DFT results

## amorphous HfO2 with 6.7 OH per nm², then with OH replaced by Cl at 3.3 per nm², recoil ejection of HfCl from the surface, HfCl (bridging ligands included) kicked normal to and out of the surface, 5 Hf-O, 1 Hf-Cl and 1 Cl-Hf bonds to the surface, Hf lying 3.39 Å below the top atom, 1.19 nm² lateral cell, 0 K
r2SCAN molecular dynamics results
remark: not checked against measurements; may be off, as the trajectory didn't conserve energy well; a learned potential made the glass
outward E_kin of HfCl2(OH)2 after escape (estimate for 14.33 eV recoil): 0.19 eV